Simulation summary

Al2 Ir2 Ni1 Ti3 Zn1 (Amm2, No. 38)
functional: vdW-DF-cx
volume: 14.5 Å³/atom